First-principles data

r2SCAN predicts that a C atom occupying an Al lattice site in alpha-Al2O3 (charge -1, C3 symmetry, atom: the defect's C, with 3 O and 1 Al as neighbours) (remark: further local modes may be missing) has an on-site force constant along the stiffest axis (all other atoms fixed) of 33.8 eV/Å², a middle eigenvalue of the on-site force-constant matrix with all other atoms held fixed of 22.9 eV/Å² and an on-site force constant along the softest direction (all other atoms fixed) of 22.7 eV/Å².
r2SCAN predicts that Ga on Si's site next to N on O's site in α-quartz SiO2 (P3221) (charge 0, C1 symmetry, atom: the defect's N, with 1 Si and 1 Ga as neighbours) has an on-site force constant along the stiffest axis (all other atoms fixed) of 29.2 eV/Å², a middle eigenvalue of the on-site force-constant matrix with all other atoms held fixed of 5.46 eV/Å² and an on-site force constant along the softest direction (all other atoms fixed) of 3.63 eV/Å².
r2SCAN predicts that H at an interstitial site paired with a Ta atom occupying a Hf lattice site in monoclinic HfO2 (charge 0, C1 symmetry, atom: the defect's H, with 1 Ta, 2 O and 1 Hf as neighbours) has an on-site force constant along the stiffest axis (all other atoms fixed) of 13.8 eV/Å², a middle eigenvalue of the on-site force-constant matrix with all other atoms held fixed of 5.86 eV/Å², an on-site force constant along the softest direction (all other atoms fixed) of 3.54 eV/Å² and an EZP(H) − EZP(D) in the harmonic approximation of 75 meV.
r2SCAN gives interstitial Fe next to interstitial H in diamond cubic Si (Fd-3m) (charge +1, Cs symmetry, atom: the defect's H, with 2 Si as neighbours) an on-site force constant along the stiffest axis (all other atoms fixed) of 7.10 eV/Å², a middle eigenvalue of the on-site force-constant matrix with all other atoms held fixed of 5.69 eV/Å², an on-site force constant along the softest direction (all other atoms fixed) of 0.70 eV/Å² and an EZP(H) − EZP(D) in the harmonic approximation of 55 meV.
r2SCAN predicts that H at an interstitial site in beta-Si3N4 (charge +1, C3 symmetry, atom: the defect's H, with 1 N as neighbours) has an on-site force constant along the stiffest axis (all other atoms fixed) of 20.4 eV/Å², a middle eigenvalue of the on-site force-constant matrix with all other atoms held fixed of 6.78 eV/Å², an on-site force constant along the softest direction (all other atoms fixed) of 6.74 eV/Å² and an EZP(H) − EZP(D) in the harmonic approximation of 90 meV.
r2SCAN predicts that a C vacancy defect paired with a B atom occupying a Si lattice site in 4H-SiC (P6_3mc, #186) (4H polytype, charge +1, C3v symmetry, atom: the defect's B, with 3 C as neighbours) has an on-site force constant along the stiffest axis (all other atoms fixed) of 22.8 eV/Å², a middle eigenvalue of the on-site force-constant matrix with all other atoms held fixed of 22.4 eV/Å² and an on-site force constant along the softest direction (all other atoms fixed) of 14.9 eV/Å².